Computed values

Task: estimate the HSE06 result for the (10-10) surface of MgHf2Pt4Zn in R-3m (3.9 Å film).
Answer: calculated energy gap 0.00 eV

Q: What does r2SCAN give for a Sc5Al3(100) slab in I4/mmm (10.9 Å thick)?
A: The calculated energy gap is 0.00 eV.